First-principles data

crystal  space group  case  theory  median mean free path of heat carriers [nm]  median group velocity vg of the heat carriers [km/s]  median lifetime of heat-carrying phonons [ps]
CaO8Zn7  P3m1, trigonal  at T = 300 K  r2SCAN  36  2.5  16
ordered Mg0.75Hg0.25S  Pmn21, orthorhombic  at T = 300 K  r2SCAN  41  2.0  25
AsI3  R-3, rhombohedral  at T = 300 K  r²SCAN+rVV10  7.9  1.2  6.8
BaLa2Se4  I-42d, tetragonal  at T = 600 K  r²SCAN+rVV10  6.1  2.0  2.9
CuMg14AlO16  P4/mmm  at 300 K  r2SCAN  87  5.2  22
AsCuGeS  R3m, rhombohedral  at T = 300 K  r2SCAN  180  2.6  62
Er2O7Si2  C2/m, monoclinic  at T = 300 K  r2SCAN  62  3.1  16
infinite-layer CuO2Sr  -  at T = 300 K  r2SCAN  14  3.1  5.4
GdP5  P21/m, monoclinic  at T = 300 K  r2SCAN  77  2.8  23
ordered W0.75Mo0.25S2  P-6m2, hexagonal  at T = 600 K  r²SCAN+rVV10  170  3.0  38
Cu2MgO4  I41/a, tetragonal  at T = 600 K  r2SCAN  8.7  3.5  2.3
In5GaS8  I-4  at 300 K  r2SCAN  3.4  1.5  2.3
BiCaFeLaO6  Pc, monoclinic  at T = 300 K  r²SCAN+U  18  2.6  5.1
HfS5Y2  Pnma, orthorhombic  at T = 300 K  r2SCAN  38  2.8  13
CoMg6MnO8  P4/mmm, tetragonal  at T = 600 K  r²SCAN+U  49  5.1  10
Ba2BiO6Y  C2/m, monoclinic  at T = 300 K  r2SCAN  2.6  2.0  1.6